When MAX-phase GaV₂C is calculated with r²SCAN, with independent particles, the film's extinction coefficient k at 193 nm is 3.05, the film's refractive index n at 193 nm is 2.00 and the thickness for an optical density of 3 at 193 nm is 34 nm.
When CaPdBi2 (P4/nmm) is calculated with r²SCAN, with independent particles, the film's extinction coefficient k at 193 nm is 1.65, the film's refractive index n at 193 nm is 1.50 and the thickness for an optical density of 3 at 193 nm is 66 nm.